Calculated properties

rev-vdW-DF2 run on CH3CHCHC(CH3)O adsorbed on Mo(110) (remark: this method missed its lab check) finished: adsorption energy (negative if bound) = -3.06 eV, formation energy (against CH4(g), H2O(g) and H2(g)) = 2.34 eV
r2SCAN with HSE06 band edges run on c-boron phosphide, substitutional W on the B site, in the growth that favours it most, with chemical potentials relative to the elements of -0.43 eV for W and -0.56 eV for B (remark: not converged with the cell's size; not checked against measurements) finished: formation energy with Fermi level at valence band top (charge +2) = 5.36 eV, formation energy with Fermi level at valence band top (charge +1) = 4.87 eV, formation energy with Fermi level at valence band top (charge 0) = 5.76 eV, formation energy with Fermi level at valence band top (charge -1) = 7.28 eV, formation energy with Fermi level in mid gap = 5.76 eV
r²SCAN run on amorphous InGaZnO4 generated with a cooling rate of 270 K/ps, In atom (with a share of the trapped electrons; neighbours O at 2.09, 2.23, 2.31 and 2.59 Å; nearest metal Zn at 2.50 Å; 4.33 Å from the defect) at interstitial H (charge -1; as a hydroxyl; nearest metals Ga at 2.5 Å, Zn at 2.6 Å, Ga at 2.6 Å, In at 2.8 Å and Ga at 3.0 Å) (remark: such values missed their lab check, which had only other elements; a learned potential made the glass; metals trap two of the electrons, and in HSE06 such forms are almost never as stable as charge +1; includes a lasting rearrangement of the glass) finished: quadrupole coupling C_Q of ¹¹⁵In = -467 MHz, field-gradient asymmetry η = 0.18
HSE run on sinoite (disilicon dinitride oxide), substitutional Al on the Si site, charge +1, spin 1, about C1 symmetry, nucleus: Si with 1 O at 1.60 Å and 3 N at 1.70 to 1.77 Å, 1.77 Å from the atom with the most spin, mean of 2 alike (remark: the isotropic part lacks core polarization) finished: principal ²⁹Si hyperfine value (smallest in size) = 11.7 MHz, principal ²⁹Si hyperfine value (middle in size) = 12.1 MHz, principal ²⁹Si hyperfine value (largest in size) = 12.4 MHz
HSE06 on r2SCAN geometries run on amorphous Ga2O3, O atom (bonded to 3 Ga at 1.85 to 1.87 Å), defect-free, quenched sample 2 (remark: such values missed their lab check; a learned potential made the glass) finished: quadrupole coupling C_Q of ¹⁷O = 6.03 MHz
r2SCAN ΔSCF on r2SCAN+rVV10 geometries run on uncovered (111) face of rhodium, N atom (in C8H24N4Ta; bonded to 2 C and Ta; N-C 1.44 Å, N-Ta 2.06 Å) of reacted Ta(NMe2)5 (split into C8H24N4Ta (on Rh) and C2H6N (on Rh)), coverage 1.01 per nm² (remark: not checked against measurements; other products may be lower) finished: initial-state part of the N 1s shift (relative to N bonded to 2 C and Ta in gaseous Ta(NMe2)5, the mean over its unlike such atoms, after adding the adsorbate-free surface's work function) = 1.81 eV
r2SCAN on HSE06 geometries run on monoclinic hafnium oxide, substitutional As on the O site, charge +2, spin 1/2, on the O site with 3 Hf at a mean 2.08 Å, about C1 symmetry, nucleus: Hf with 6 O at 2.04 to 2.19 Å and 1 As at 2.56 Å, 2.56 Å from the atom with the most spin (remark: this charge is never the stable one) finished: net spin on the atom (in its Voronoi cell) = 0.052 electrons
r²SCAN run on amorphous 1:1:2 indium-gallium-zinc oxide, O atom (bonded to 3 In and 1 Zn; 3.08 Å from the defect) at an O vacancy holding one H (charge -1; as H on metal; the missing O was bonded to 1 In and 2 Zn; nearest metals Zn at 1.9 Å, Zn at 2.3 Å, Zn at 2.9 Å, In at 2.9 Å and Zn at 3.3 Å) (remark: not checked against measurements; a learned potential made the glass; it may ionize in a larger cell; metals trap two of the electrons, and in HSE06 such forms are almost never as stable as charge +1; includes a lasting rearrangement of the glass; without the cell's charged background, about 0.2 eV higher per unit of positive charge; with the core hole its sign may differ) finished: initial-state O 1s binding-energy shift (relative to its element's mean in the defect-free film) = 0.29 eV, initial-state O 1s binding-energy shift (relative to the same atom without the defect) = 0.44 eV
transition-state theory with Eckart tunneling on CCSD(T)//ωB97X-D3(BJ) run on homogeneous gas reaction MoCl4 + SiH3 → MoCl3 + SiH3Cl (abstraction route) (remark: not checked against measurements; in ωB97M-V at 300 °C it's limited by collisions, so only an upper bound; overstated, as the saddle lies below the reactants; its basis overbinds saddles with such heavy atoms, so the barrier is probably too low) finished: log10 of the rate constant in cm³ molecule⁻¹ s⁻¹ (100 °C, high-pressure limit) = -9.4, log10 of the rate constant in cm³ molecule⁻¹ s⁻¹ (200 °C, high-pressure limit) = -9.9, log10 of the rate constant in cm³ molecule⁻¹ s⁻¹ (300 °C, high-pressure limit) = -10.4, log10 of the rate constant in cm³ molecule⁻¹ s⁻¹ (400 °C, high-pressure limit) = -10.9
rev-vdW-DF2 run on the reaction SiClCH2CHCH2* → SiCH2CHCH2* + Cl* on Si-terminated PtSi(011) (axes b < a < c) (remark: the barrier may be far too high, as the path may not begin at the reactant's lowest pose) finished: Si-Cl distance in the transition state (breaking bond) = 2.39 Å, magnitude of the transition state's imaginary frequency (rigid slab) = 64 cm-1, net Bader charge on the adsorbate in the transition state = -0.95 e, zero-point correction to the forward barrier = -0.03 eV
ωB97M-V without VV10//ωB97X-D3(BJ) run on gaseous IrI(CO), name: carbonyliodoiridium (remark: a ground state's spin is unsure) finished: dipole moment = 2.56 D
transition-state theory on optB88-vdW//r2SCAN+rVV10 run on native oxide of molybdenum, modeled as amorphous MoO3 with 4.1 OH per nm², MoCl5 adsorbed on a full inhibitor layer of butanethiol (bound by BuSH + OH* → C4H9S* + H2O; 4.1 per nm²), less one molecule per cell,, 1.46 nm² cell (remark: not checked against measurements; one patch of a glass that a learned potential made; with estimated vibrations) finished: Arrhenius activation energy of molecular desorption (400 °C) = 1.03 eV, log10 of the rate constant of molecular desorption in s⁻¹ (250 °C) = 7.9, log10 of the rate constant of molecular desorption in s⁻¹ (400 °C) = 10.1, log10 of the rate constant of molecular desorption in s⁻¹ (550 °C) = 11.5
HSE06+rVV10 on r2SCAN+rVV10 geometries run on Ni adatom on a free-standing 1H-WSe2 monolayer with two neighbouring V_Se2 column vacancies, top and bottom Se missing in each, where it lands, in a periodic sheet of 77 atoms finished: highest filled level relative to the vacuum (on the atom's side) = -5.50 eV, lowest empty level relative to the vacuum (on the atom's side) = -4.29 eV
vdW-DF2 run on AlCl3 adsorbed on W(110), with half a layer of O in threefold hollows (2×1), coverage 0.88 per nm², reacted: split into AlCl2 (on O) and Cl (on W), 1 Al-Cl bond opened (remark: not checked against measurements; counts from the monomer, though the vapour can be largely dimers; other products may be lower) finished: reactive adsorption energy from the gas (negative if exothermic) = -1.69 eV
r2SCAN + Landauer transport run on S at the asymmetric 70° grain boundary (10 -6 -4 1)/(8 -6 -2 -9) in hcp Ru, lowest arrangement found, 3.97 solute atoms per nm² (remark: this method missed its lab check on pure metals' clean boundaries; the solute changed the boundary's structure; a lower structure may exist) finished: specific resistance added to the clean boundary's = 0.090 fΩ m², specific resistance = 0.849 fΩ m², mean electron reflection probability (incident from the (10 -6 -4 1) grain) = 54.5 %, mean electron reflection probability (incident from the (8 -6 -2 -9) grain) = 60.0 %, Landauer conductance per area = 0.6744 ×10¹⁵ S/m²
ωB97X-D3(BJ) run on the gas-phase protolysis MoO2F2 + N2H4 → MoO2(NH2NH)F + HF finished: Mo-N distance (new bond in the first product) = 1.94 Å, Mo-N Mayer bond order (new bond in the first product) = 1.16, Hirshfeld charge on the Mo in the first product = 0.95 e, H-F distance (new bond in the second product) = 0.93 Å, H-F Mayer bond order (new bond in the second product) = 0.97
ωB97X-D3(BJ) run on gaseous AlH(SiMe3), name: hydrido(trimethylsilyl)aluminium finished: Hirshfeld charge on the Al atom = 0.21 e, Hirshfeld charge on the lone H on the central Al = -0.17 e, Hirshfeld charge on the trimethylsilyl ligand = -0.04 e, Hirshfeld spin population on the Al atom = 0.77, Hirshfeld spin population on the lone H on the central Al = 0.06, Hirshfeld spin population on the trimethylsilyl ligand = 0.17
r2SCAN on r2SCAN+rVV10 geometries run on silicon (100) surface (2×1) whose dimers each carry one hydrogen atom and one NH2 group, with all the groups on the same side of the row, Cl atom (bonded to Al; accepting an H bond from N) of intact adsorbed AlMe2Cl, coverage 0.85 per nm² finished: Bader charge of Cl (ground state) = -0.83 e, Bader charge of Cl (with the core hole, counting its charge) = -0.03 e, adsorbate's gain of Bader electrons with the core hole (which overstates the charge transfer) = 0.11
r2SCAN with spin–orbit coupling run on niobium indium carbide MAX phase, r2SCAN structure finished: ballistic conductance per area (across the (0001) plane) = 0.370 ×10¹⁵ S/m², ballistic conductance per area (across the (10-10) plane) = 0.547 ×10¹⁵ S/m², ballistic conductance per area (across the (11-20) plane) = 0.540 ×10¹⁵ S/m², ballistic conductance per area (across the (10-11) plane) = 0.544 ×10¹⁵ S/m²
PBEsol ΔSCF on r2SCAN+rVV10 geometries run on SiO2(101) (α-cristobalite, single SiOH: 4.9 nm⁻²), C atom (in C9H17HfN2O3; bonded to H and 2 C; C-C 1.34 to 1.48 Å) of the adsorbed product of the step O-Hf(C5H5)(NMe2)2* + O3 → O-Hf(NMe2)2(C5H5O3)* (earlier: HfCp(NMe2)3 binds at O-H and loses NMe2 as HNMe2), coverage 0.61 per nm² (remark: not checked against measurements; the product may have lower forms) finished: core-level C 1s binding-energy shift (relative to C bonded to H, 2 C and Hf in gaseous HfCp(NMe2)3) = 0.10 eV
PBE0-D3(BJ)/SMD//B3LYP-D4 run on reaction H2O + Si(OH)3(CH2Cl) → CH3Cl + Si(OH)4 in aqueous solution, undissociated molecules at 1 mol/L in pure water, no explicit solvent (remark: checked against only a few measurements) finished: Gibbs energy of reaction at 25 °C = -107.1 kJ/mol
LDA on r2SCAN+rVV10 geometries run on a shorted capacitor of polar (Pca21) Hf0.5Zr0.5O2 (001) between Mo(110) electrodes, 8 cation planes thick, ordered alloy, bcc Mo strained to fit the film, abrupt single-domain model, polarization counted from cubic fluorite, with 1/2 O removed and 1/2 N added for each outermost cation at its top interface, polarized away from the top interface (remark: not checked against measurements) finished: out-of-plane electric field in the film (negative if it opposes the polarization) = -0.5 MV/cm
ωB97M-V/C-PCM//B3LYP-D4 run on aqueous Si–N cleavage of the Si(NH2)3-NHSiH3 cluster model of SiN_x with water as the reactant and HF as the promoter, 3 further explicit waters, etchant at 1 mol/L, associative path (remark: this method missed its lab check; the change with temperature is unreliable; ωB97M-V's Si-N barriers are far below those from measured etch rates) finished: log10 of the Eyring rate per bond in s⁻¹ (80 °C, 1 mol/L of etchant) = 6.1
one-shot HSE06 on r2SCAN+rVV10 orbitals and geometries run on free-standing (110) film of 8 cation layers cut from zinc blende (F-43m) AlN, indexed on a 4.4 × 4.4 × 4.4 Å cell, bare (remark: not checked against measurements; the k-mesh can miss a band edge) finished: electron affinity (from the bulk band edge, mean of both faces) = 2.57 eV
transition-state theory on r2SCAN+rVV10 run on clean (111) facet of Cu, reaction HfCp(NMe2)3 → Hf(C5H5)(NMe2)2* + NMe2* (HfCp(NMe2)3 = (cyclopentadienyl)tris(dimethylamido)hafnium) at a full inhibitor layer of hexanethiol (bound by HexSH → C6H13S* + ½ H2; 6.1 per nm²), less one molecule per cell,, 1.48 nm² cell, gas at 10 Pa (remark: not checked against measurements; a lower path may exist; a surface atom is drawn up, over an unknown barrier; from a constrained structure, not a true saddle; the inhibitors move aside, over an unknown barrier; with estimated vibrations) finished: log10 of the prefactor of the reaction from the adsorbed state in s⁻¹ (250 °C) = 9.8, log10 of the rate constant of the reaction from the adsorbed state in s⁻¹ (250 °C) = -62.0
PBE0-D3(BJ)/SMD//B3LYP-D4 run on OH⁻-induced Si–Si bond breaking in water at SiF-Si underneath the dimer of the H-passivated Si9 cage mimicking Si(100), 3 further explicit waters, etchant at 1 mol/L, associative path (remark: this method missed its lab check) finished: Gibbs energy of the reactant complex relative to the separated reactants (25 °C) = 35.1 kJ/mol, Gibbs energy of the first transition state relative to the separated reactants (Si-O forms and H transfer, 25 °C) = 42.4 kJ/mol, Gibbs energy of the first intermediate relative to the separated reactants (adduct, 25 °C) = -17.9 kJ/mol, Gibbs energy of the second transition state relative to the separated reactants (Si-Si breaks, 25 °C) = 6.7 kJ/mol, Gibbs energy of the second intermediate relative to the separated reactants (with the bond broken and a new group on the center, 25 °C) = -3.9 kJ/mol, Gibbs energy of the third transition state relative to the separated reactants (H transfer, 25 °C) = 1.3 kJ/mol
r2SCAN with HSE06 band edges run on cubic boron nitride, substitutional Mg on the B site (remark: this method missed its lab check) finished: highest stable charge = 1 e, lowest stable charge = -1 e
RPBE//r2SCAN+rVV10 run on clean (2×2)-reconstructed GaAs(111)A surface, neutral Zn atom on Ga's site, 1.66 nm² cell (remark: r2SCAN+rVV10 missed its lab check; a carrier lies partly on the slab's underside) finished: segregation energy from the fifth atomic layer to the top atomic layer (negative if favourable) = -0.21 eV, segregation energy from the fifth atomic layer to the third atomic layer (negative if favourable) = -0.06 eV
scalar-relativistic r2SCAN run on an isolated pair of neutral Sr and Hf atoms, lowest electronic state found, positive if the Hf end is positive finished: dipole moment (0.8 Å apart) = -1.91 D, dipole moment (0.9 Å apart) = -1.35 D, dipole moment (1 Å apart) = -0.33 D, dipole moment (1.1 Å apart) = -0.48 D, dipole moment (1.2 Å apart) = -0.50 D, dipole moment (1.3 Å apart) = -0.57 D
RPBE//rev-vdW-DF2 run on H atom transfer from adsorbed SiHI2 to the Si-terminated CoSi2(111) surface, leaving SiI2* finished: activation barrier from the adsorbed reactant = 0.29 eV
LDA run on tetragonal (P42/nmc) HfO2 with La on 12.5% of the cation sites, Ce on 6.25% of the cation sites and compensating vacancies on 3.12% of the O sites, stress-free, one quasi-random Hf26La4Ce2O62 cell (remark: not checked against measurements; the tetragonal cell is distorted, and is tetragonal only on average) finished: shortest edge of the pseudocubic cell = 5.086 Å, middle edge of the pseudocubic cell = 5.116 Å, longest edge of the pseudocubic cell = 5.169 Å
r²SCAN run on 4H-silicon carbide, substitutional Be on the C site, on the quasi-cubic site of C, net spin 2 μB at charge 0 and 1 μB at charge -1 (remark: the same atoms are lower as another defect; the spin is unsure; such values missed their lab check) finished: relaxation energy (charge 0, from the geometry of charge -1) = 0.41 eV, Huang Rhys factor (charge 0, from the geometry of charge -1) = 7.2, effective phonon energy (charge 0, along the 0/-1 configuration coordinate) = 50 meV, relaxation energy (charge -1, from the geometry of charge 0) = 0.41 eV, Huang Rhys factor (charge -1, from the geometry of charge 0) = 7.1, effective phonon energy (charge -1, along the 0/-1 configuration coordinate) = 49 meV